Task: estimate the ωB97M-V//ωB97X-D3(BJ) result for the gas-phase reaction Al(CH3CH(CH3)O)(CH3)2 + cyclo[NHSiH2NHSiH2] → Al(cyclo[NSiH2NHSiH2])(CH3CH(CH3)O)(CH3) + CH4 (second reactant: a molecular model of a silazane ring of two Si; surface modeled: silicon nitride) (remark: not checked against measurements; a structure keeps a stray imaginary mode).
Answer: 298 K reaction enthalpy -118.1 kJ/mol, reaction Gibbs free energy (T = 100 °C, p = 1 bar) -101.1 kJ/mol, reaction Gibbs free energy (T = 200 °C, p = 1 bar) -95.8 kJ/mol, reaction Gibbs free energy (T = 300 °C, p = 1 bar) -90.3 kJ/mol and reaction Gibbs free energy (T = 400 °C, p = 1 bar) -84.6 kJ/mol

Task: estimate the DFT-PBEsol result for diffusion of the Si vacancy along the (103)[010] symmetric tilt grain boundary in C11b WSi2 (remark: not checked against measurements).
Answer: segregation energy relative to the same defect in bulk WSi2 (negative = favourable) -1.54 eV

Q: What does B2GP-PLYP-D3(BJ)//ωB97X-D3(BJ) give for the gas-phase dissociative electron attachment e⁻ + ZrCl3(NHtBu) → ZrCl3 + NHtBu⁻ (remark: not checked against measurements)?
A: The reaction threshold energy from thermochemistry at 0 K is 3.58 eV.

Q: What does TASK on r2SCAN geometries give for As-substituted SnO2 (P42/mnm, Sn-site dopant fraction x = 6.25%, N_As = 1.7×10²¹ cm⁻³) (regularly spaced neutral dopants, constrained to the pristine r2SCAN cell, no SO coupling) (remark: the same calculation in HSE06 missed its lab check)?
A: The Burstein–Moss shift of the undoped host at the same electron concentration in the rigid-band approximation is 1.736 eV, the m*e,opt of the undoped host in the RBA at matched carrier density is 0.458 m₀ and the unscreened plasma frequency ħω_p (rigid-band model of the undoped host, same electron density) is 2.28 eV.

Q: What does B3LYP-D4/C-PCM with no outer waters give for the neutral complex [RuO3(OH)(H2O)] in water (trigonal bipyramidal, doublet)?
A: The maximum harmonic vibrational wavenumber is 3800 cm^-1.

Q: What does transition-state theory on r2SCAN+rVV10 give for the reaction Si-C + H2O → Si-OH + H-C of one molecule with one Si-C bond in organosilicate glass (SiCOH) with CH2 as a quarter of its bridges (modelled as Si32C16O48H32) (at one 1.84 Å bond picked for a low transition state, with the attacked Si bonded to 2 O and 2 C, and the leaving C to 2 H and 2 Si at angles of 105°, 113° and 122° to the bond) (remark: not checked against measurements; the glass is a bond-switching model; no tunnelling or back reaction)?
A: The pre-exponential factor including the ZPE term at 25 °C (log10 of the value in s⁻¹) is 13.7, the log10 of the rate constant in s⁻¹ from the pre-reaction complex at 400 °C is -2.8, the log₁₀ of the pseudo-first-order rate constant per bond in s⁻¹, in equilibrium with gas at 1 bar and 400 °C is -7.3, the pre-exponential factor including the ZPE term at 400 °C (log10 of the value in s⁻¹) is 12.5, the log10 of the rate constant in s⁻¹ from the pre-reaction complex at 900 °C is 3.3 and the log₁₀ of the pseudo-first-order rate constant per bond in s⁻¹, in equilibrium with gas at 1 bar and 900 °C is -2.1.

Q: What does RPBE on rescaled r2SCAN geometries give for a freestanding NW (wire axis ∥ [100], D = 1.68 nm) of Cu in Fm-3m (temperature 300 K, axial current flow, 69 atoms in the 1D unit cell) (remark: not checked against measurements; the k-mesh may miscount a channel)?
A: The ballistic conductance Gb is 25.9 G₀, the area-specific ballistic conductance G_bal/A is 0.864 ×10¹⁵ S/m², the specific ballistic conductance (G/A) divided by its bulk value is 0.822 and the σ/σ_bulk in the constant relaxation time approximation with τ = τ_bulk is 0.646.

Q: What does LAK on r2SCAN geometries give for a Ga atom (bonded to 4 O at 1.82 to 1.94 Å) in a-InGaZnO (In:Ga:Zn = 2:1:1) (quenched sample no. 1, free of defects) (remark: such values missed their lab check; a learned potential made the glass; the sign means little, as η is near 1)?
A: The ⁷¹Ga quadrupolar coupling constant C_Q is -15.9 MHz.

Q: What does DLPNO-CCSD(T)/CBS//B3LYP-D4 plus ωB97M-V/SMD solvation give for CH3C(O)OOH + SiH3(GeH3) → CH3COOH + SiH2(OH)(GeH3) (in water) (non-ionized species at 1 mol·L⁻¹ in pure water, solvent not modeled explicitly) (remark: checked against only a few measurements)?
A: The G(products) − G(reactants) at 25 °C is -419.7 kJ/mol.

Q: What does DFT-HSE06 give for the Zn_Zr defect in ordered PbZr0.5Ti0.5O3 in R3m (chemical potentials referenced to the elemental phases) (remark: a hybrid suits this metal reservoir poorly; not checked against measurements)?
A: The defect formation energy with EF halfway between the VBM and CBM is 6.31 eV, the defect charge state q (EF at midgap) is -2 e and the charge-state -2 formation energy (EF at the VB maximum) is 10.24 eV.

Task: estimate the RPBE//r2SCAN+rVV10 result for the reaction H* + H* → H2(g) (recombinative desorption) at neighbouring atoms of two dimers in one row (Ge-H and Ge-H) on Ge(001)-(2×1):H at an in-plane strain of +1.5% (A = 2.64 nm² per surface cell) (remark: not checked against measurements).
Answer: energy change of reaction, final state = separated products 1.26 eV, reaction energy with products still adsorbed 1.28 eV and ΔE_des of the gaseous product -0.03 eV

Q: What does LAK + Landauer transport give for N at the Σ5 twist boundary on the (001) plane of bcc Mo (interstitial solute, N/A = 2.01 nm⁻²) (remark: the same calculation in r2SCAN missed its lab check on pure metals' clean boundaries; may not be converged)?
A: The excess specific resistance relative to the clean boundary is 0.26 fΩ m², the specific resistance is 1.45 fΩ m², the mean electron reflection probability is 63.4 % and the conductance per area from the Landauer formula is 0.4378 ×10¹⁵ S/m².

Task: estimate the transition-state theory on optB88-vdW//r2SCAN+rVV10 (no better than guessing on published processes) result for the initial uptake of trichloro(cyclopentadienyl)hafnium with no inhibitor on Cu2O(100) at a bridging OH coverage of 5.6 nm⁻² (a proxy for the native oxide on Cu) versus amorphous SiO2 at a surface OH coverage of 4.1 nm⁻² (precursor partial pressure 10 Pa) (remark: r2SCAN+rVV10 missed its lab check on sticking probabilities; first steps on ideal surfaces, not a film's selectivity; one patch of a glass that a learned potential made; the slab has a lower form; this approach missed its lab check on selectivity; uptake on SiO2 may be too low).
Answer: log10 of the uptake rate on oxidised Cu over that on SiO2 at 150 °C 0.1, log10 of the uptake rate on oxidised Cu over that on SiO2 at 250 °C 0.7 and log10 of the uptake rate on oxidised Cu over that on SiO2 at 350 °C 0.9

Task: estimate the r2SCAN+rVV10 result for the C_i defect in 2H-MoS2 in P6_3/mmc (remark: this charge state isn't settled).
Answer: Bader charge of the C atom in charge state 0 -1.02 e

Task: estimate the HSEsol result for the Pd_Si defect in alpha-quartz SiO2 (lowest-energy configuration for each charge state) (remark: the spin is unsure; not checked against measurements).
Answer: V_rel (q = 0) 4.3 Å³

Task: estimate the a collision-limit estimate on ωB97M-V//PBE0-D3(BJ) with Lindemann falloff result for the gas-phase reaction CH3N(CH3)CH2CH2NCH2 → CH3N(CH3)CH2CH2 + CH2N (remark: not checked against measurements).
Answer: log10(k_max / s⁻¹) at 300 °C in 100 Pa N2, with k_max an upper bound on the rate constant -7.6